First-principles data

Compound & Symmetry & System & measured & Functional & Remark & Surface energy [J/m2] \\
\hline
NiMn(BO3)2 & R-3, rhombohedral & (01-12) facet & - & r²SCAN+U & - & 1.07 \\
BaPbNbVO6 & F-43m, cubic & (211) facet & - & r²SCAN & perhaps lowered by a distortion & 0.99 \\
Ga3GeSbAs2 & Imm2 & (010) surface & - & r²SCAN+rVV10 & - & 0.70 \\
CaCu2Si & P63/mmc & (10-13) surface & - & r²SCAN & - & 1.15 \\
LuCuTe2 & P3m1, trigonal & (0001) facet & - & r²SCAN & may be polar & 0.24 \\
MoNCl & R3m, rhombohedral & (10-11) facet & - & r²SCAN+rVV10 & - & 0.22 \\
MgAs4 & P2_1/c, monoclinic & (100) facet & - & r²SCAN & - & 0.52 \\
LuScTe2 & P-3m1, trigonal & (20-21) facet & - & r²SCAN+rVV10 & - & 0.91 \\
Mo2Ga2C & P6_3/mmc, hexagonal & (10-10) facet & - & r²SCAN & - & 1.59 \\
wurtzite LiF & - & (11-20) facet & LiF (Fm-3m): surface energy = 0.34 J/m² (single crystal, solid-vapour) & r²SCAN & - & 0.60 \\
Sr3Al2O6 & R-3c & (0001) surface & - & r²SCAN & - & 1.20 \\
Ti3Pt3GaGeSi & Cm, monoclinic & (30-1) facet & - & r²SCAN & - & 1.71 \\
NaLiMo2O2Br2F8 & P-1, triclinic & (110) facet & - & r²SCAN+rVV10 & - & 0.20 \\
Zr2Tc2C3 & C2/m, monoclinic & (201) facet & - & PBEsol & - & 2.44 \\
Cs3Au7 & Cmmm & (111) surface & - & r²SCAN+rVV10 & - & 0.59 \\
Li2CaB3 & Cmcm & (130) surface & - & r²SCAN+rVV10 & - & 0.87 \\
BaAu2SiTe4 & I222, orthorhombic & (031) facet & - & r²SCAN+rVV10 & - & 0.44 \\
monoclinic Y2WO6 & - & (102) facet & - & r²SCAN+rVV10 & - & 1.40 \\
hexagonal Sb2Te & P-3m1, trigonal & (0001) facet & - & r²SCAN+D4 & - & 0.17 \\
Zn2GaSbSe2 & Imm2 & (010) surface & - & r²SCAN & - & 0.38 \\
BeSiB2As4 & I-4, tetragonal & (001) facet & - & r²SCAN & may be polar & 1.31 \\
SiO2 & R32, rhombohedral & (12-32) facet & SiO2 (amorphous): mean surface energy = 0.26 J/m² (siloxane (Si-O-Si) surface) & r²SCAN & may be polar & 1.64 \\
PrFeN2 & Cmcm, orthorhombic & (110) facet & - & r²SCAN & - & 1.64 \\
SF4 & Fdd2 & (210) surface & - & r²SCAN+rVV10 & - & 0.10 \\